[MS0] zinc-blende CdTe, +1.5% [001]/[110] shear strain: strain energy Es = 0.496 meV per atom, shear stress = 0.314 GPa
[DFT-r2SCAN] monoclinic In5Ga3P4As4 (Cm), ε_biax = +1.5% in the (010) plane: strain energy Es = 4.789 meV per atom, half-trace of the in-plane stress tensor (compression negative) = 2.076 GPa
[DFT-PBEsol] HgSb2SeSCl2 (Cm), +2% biaxial strain in the (100) plane: strain energy Es = 1.902 meV per atom, half-trace of the in-plane stress tensor (compression negative) = 0.696 GPa
[PET-MAD-S 1.6 (machine-learned potential)] tetragonal Ti4W5 (I4/mmm), uniaxial strain ∥ [100]: +2.4%: strain energy Es = 2.302 meV per atom, uniaxial stress (+ tensile, − compressive) = 2.041 GPa
[DFT-r2SCAN] In4AlGa5As8Bi2 (C2), +2.25% shear strain between [010] and [100]: strain energy Es = 1.746 meV per atom, shear stress = 0.925 GPa
[DFT-r2SCAN] tetragonal MnPt3 (P4/mmm), ε_biax = +2.4% in the (001) plane (remark: doubtful): strain energy Es = 14.33 meV per atom
[PET-OMat-S (machine-learned potential)] hexagonal Lu3O (P63/mcm), ε_biax = -0.8% in the (10-10) plane: strain energy Es = 1.088 meV per atom, half-trace of the in-plane stress tensor (compression negative) = -1.045 GPa
[DFT-r2SCAN] monoclinic Au8Ag3 (C2/m), ε_biax = +1.5% in the (001) plane: strain energy Es = 2.477 meV per atom, half-trace of the in-plane stress tensor (compression negative) = 1.167 GPa
[PET-OMAD-S (machine-learned potential)] tetragonal WPt4 (I4/m), +2.4% (110) biaxial strain, out-of-plane dimension fixed: strain energy Es = 31.05 meV per atom, half-trace of the in-plane stress tensor (compression negative) = 13.22 GPa
[PET-OMat-S (machine-learned potential)] RuIrO4 (Cmmm), +1% uniaxial strain along [010]: strain energy Es = 1.316 meV per atom, uniaxial stress (+ tensile, − compressive) = 3.874 GPa
[PET-OMAD-S (machine-learned potential)] orthorhombic In3B2As5 (Imm2), ε_biax = +3% in the (100) plane: strain energy Es = 17.52 meV per atom, half-trace of the in-plane stress tensor (compression negative) = 4.107 GPa
[SevenNet-l3i5 (machine-learned potential)] orthorhombic Fe3PtNi2 (Cmmm), +2.4% [001]/[100] shear strain: strain energy Es = 1.500 meV per atom, shear stress = 1.636 GPa
[optB88-vdW] tetra-auricupride (AuCu), ε_biax = -3% in the (100) plane (remark: doubtful): strain energy Es = 6.838 meV per atom
[DFT-r2SCAN] trigonal MoSiGe (P3212), ε_biax = -1.5% in the (11-20) plane: strain energy Es = 9.868 meV per atom, half-trace of the in-plane stress tensor (compression negative) = -7.508 GPa
[DFT-r2SCAN] rhombohedral In5Ga3As5Sb3 (R3m), ε_biax = -2.4% in the (0001) plane: strain energy Es = 11.40 meV per atom, half-trace of the in-plane stress tensor (compression negative) = -2.789 GPa
[MACE-MPA-0 (machine-learned potential)] triclinic Fe3AlInSi3 (P-1), ε_biax = -2% in the (001) plane: strain energy Es = 9.969 meV per atom, half-trace of the in-plane stress tensor (compression negative) = -6.431 GPa
[SevenNet-l3i5 (machine-learned potential)] tetragonal ordered Hf0.75Zr0.25O2 (P-4m2), ε_biax = -2% in the (001) plane: strain energy Es = 15.69 meV per atom, half-trace of the in-plane stress tensor (compression negative) = -11.15 GPa
[DFT-r2SCAN] orthorhombic K2SI3Br3 (Fmm2), +2.4% (001) biaxial strain, out-of-plane dimension fixed: strain energy Es = 3.241 meV per atom, half-trace of the in-plane stress tensor (compression negative) = 0.614 GPa
[DFT-r2SCAN] Pb6CdSTe6 (R3m), -1% biaxial strain in the (0001) plane: strain energy Es = 1.434 meV per atom, half-trace of the in-plane stress tensor (compression negative) = -0.684 GPa
[DFT-PBEsol] tetragonal Mn2AgAl3 (P4/mmm), uniaxial strain ∥ [001]: -3%: strain energy Es = 1.817 meV per atom, uniaxial stress (+ tensile, − compressive) = -1.354 GPa
[MACE-MPA-0 (machine-learned potential)] orthorhombic MgTiAg4 (Cmmm), uniaxial strain ∥ [100]: -1.5%: strain energy Es = 1.802 meV per atom, uniaxial stress (+ tensile, − compressive) = -2.138 GPa
[DFT-PBEsol] cubic NbCoCu4 (F-43m), ε_biax = +3% in the (001) plane: strain energy Es = 20.99 meV per atom, half-trace of the in-plane stress tensor (compression negative) = 8.775 GPa
[PET-OMat-S (machine-learned potential)] tetragonal Fe2NiB (I-4), uniaxial strain ∥ [100]: +1.5%: strain energy Es = 0.707 meV per atom, uniaxial stress (+ tensile, − compressive) = 1.555 GPa
[DFT-PBEsol] PbSnTeSe (Pmm2), -1.5% uniaxial strain along [100]: strain energy Es = 0.937 meV per atom, uniaxial stress (+ tensile, − compressive) = -0.597 GPa
[PET-OMat-S+D3(BJ) (machine-learned potential)] H3GaNF3 (Aem2), +0.75% biaxial strain in the (010) plane: strain energy Es = 0.262 meV per atom, half-trace of the in-plane stress tensor (compression negative) = 0.592 GPa
[PET-MAD-S 1.6 (machine-learned potential)] orthorhombic B6NP5 (Pmm2), +3% (001) biaxial strain, out-of-plane dimension fixed: strain energy Es = 25.54 meV per atom, half-trace of the in-plane stress tensor (compression negative) = 12.01 GPa
[MACE-MPA-0 (machine-learned potential)] SrCu6F8 (R-3), +0.75% biaxial strain in the (0001) plane: strain energy Es = 0.332 meV per atom, half-trace of the in-plane stress tensor (compression negative) = 0.542 GPa
[SevenNet-0+D3(BJ) (machine-learned potential)] Cs2La2TeSe3 (P3m1), +2% biaxial strain in the (11-20) plane: strain energy Es = 4.346 meV per atom, half-trace of the in-plane stress tensor (compression negative) = 0.944 GPa
[DFT-r2SCAN] trigonal Ga3B3As4Bi2 (P3m1), uniaxial strain ∥ [11-20]: +3%: strain energy Es = 7.190 meV per atom, uniaxial stress (+ tensile, − compressive) = 3.771 GPa
[DFT-r2SCAN] Ga4In3P5As2 (R3m), +3% biaxial strain in the (0001) plane: strain energy Es = 19.73 meV per atom, half-trace of the in-plane stress tensor (compression negative) = 4.299 GPa
[PET-OMat-S (machine-learned potential)] CsKRhF6 (P3m1), +3% shear strain between [0001] and [1-100] (remark: doubtful: it relaxed to a cell whose proportions differ from the given one's by over 8%): strain energy Es = 0.349 meV per atom, shear stress = 0.194 GPa
[DFT-PBEsol] HgGeSe (Pmn21), +2.4% biaxial strain in the (001) plane (remark: doubtful): strain energy Es = 5.502 meV per atom